Simulation summary

| crystal | space group | system | functional | remark | result | measured |
|---|---|---|---|---|---|---|
| tetragonal Ga$_{2}$NSb | P$\bar{4}$m2 | - | DFT-LDA | doubtful | mean density of states in a window of roughly ±0.2 eV centred on E$_{F}$ 0.336 states/eV per atom | - |
| trigonal Cu$_{2}$ZnSnO$_{4}$ | P$\bar{3}$m1 | at p = 4 GPa | GGA-PBEsol | - | mean density of states in a window of roughly ±0.2 eV centred on E$_{F}$ 0.546 states/eV per atom; maximum site-projected spin moment 0.003 μ_B | - |
| monoclinic NbMoSe$_{4}$ | Cm | - | DFT-LDA | - | mean density of states in a window of roughly ±0.2 eV centred on E$_{F}$ 0.567 states/eV per atom | - |
| Hf4C3N | Cmmm | +3% uniaxial strain along [100] | GGA-PBEsol | - | mean density of states in a window of roughly ±0.2 eV centred on E$_{F}$ 0.170 states/eV per atom; E(ε) − E(0) 15.37 meV per atom; uniaxial tensile stress (negative in compression) 13.45 GPa | - |
| L12 Pd$_{3}$Fe | - | - | optB88-vdW | - | mean density of states in a window of roughly ±0.2 eV centred on E$_{F}$ 0.875 states/eV per atom; spin polarization P close to the Fermi level -52.90 %; maximum site-projected spin moment 3.351 μ_B | ordered moment = 2.73 μB (Cu3Au type, for Fe, 300 K, neutron diffraction and magnetization) |
| tetragonal Ti$_{5}$CN$_{4}$ | I4/m | (001) biaxial strain, ε = +1.6% | SCAN | - | mean density of states in a window of roughly ±0.2 eV centred on E$_{F}$ 0.388 states/eV per atom | - |
| cubic Li$_{3}$Ge | Fm$\bar{3}$m | - | r²SCAN | - | mean density of states in a window of roughly ±0.2 eV centred on E$_{F}$ 0.324 states/eV per atom; average electron speed at the Fermi level 7.727 10⁵ m/s | - |
| cubic ordered Ga$_{0.5}$Al$_{0.5}$ | Pm$\bar{3}$m | - | rSCAN | - | mean density of states in a window of roughly ±0.2 eV centred on E$_{F}$ 0.379 states/eV per atom; average electron speed at the Fermi level 17.32 10⁵ m/s | - |